Crystal	Space group	Case	Theory	Remark	Result
Mg4RhNi	I422	-	DFT-PBEsol	-	density of states within about 0.4 eV of the Fermi energy 0.474 states/eV per atom; VRH shear modulus G 32.11 GPa; Young's modulus E in the Hill approximation 83.21 GPa; single-crystal elastic constant C11 98.30 GPa; single-crystal elastic constant C12 67.84 GPa; single-crystal elastic constant C13 39.21 GPa
mercury indium selenide (HgIn₂Se₄)	#111	-	DFT-r2SCAN	-	heat of formation -0.6 eV atom⁻¹
Lu2S2BrI	Pmm2	-	HSE06+D3	-	theoretical direct band gap 3.622 eV
Nb₂InLuO₈	#8	-	DFT-PBEsol	-	atomic volume 14 Å³/atom
ordered Zn₀.₅Hg₀.₅Te	#156	-	r²SCAN+SOC	-	heat of formation -0.4 eV atom⁻¹
Pt₃Ni₂Co₄	#12	-	DFT-PBEsol	-	heat of formation 0.0 eV atom⁻¹
SnCdCu₂SSe₃	#8	+3% strain along the [010] axis, no transverse cell relaxation	MACE-MPA-0 (machine-learned potential)	without LO-TO splitting	highest optical phonon frequency at Γ 275 cm-1
ordered In₀.₅Ga₀.₅Se	#156	at p = 1.5 GPa	r²SCAN+D3(BJ)	-	atomic volume 26 Å³/atom
Pt₂Ta	#71	at p = 3 GPa	DFT-r2SCAN	-	a-axis length 2.823 Å; b lattice parameter 3.908 Å; unit-cell edge length c 8.502 Å; crystallographic density D_x 20.23 g/cm³; average distance from each atom to its closest neighbor 2.783 Å; shortest Ta–X distance (X in the first shell) 2.783 Å
Ag2Ga2S3Te	C2	-0.75% biaxial strain in the (010) plane	OFR2	-	strain energy per atom 0.466 meV/atom; average in-plane stress (tensile positive) -0.452 GPa
W2SiC	Imm2	-	DFT-r2SCAN	-	atomic volume 13 Å³/atom
Mg₂Zr₃	#166	-	MACE-MPA-0 (machine-learned potential)	-	heat of formation 0.1 eV atom⁻¹